According to r²SCAN, initial state alone, Ti19N20 (space group Cmmm) (element: N) has a site-averaged N 1s BE (initial-state approximation) of 397.09 eV and a largest initial-state N 1s core-level shift between any two sites of 0.98 eV. According to r²SCAN, initial state alone, CuW2N3 (space group P-6m2) (element: N) has a site-averaged N 1s BE (initial-state approximation) of 397.23 eV and a largest initial-state N 1s core-level shift between any two sites of 1.80 eV.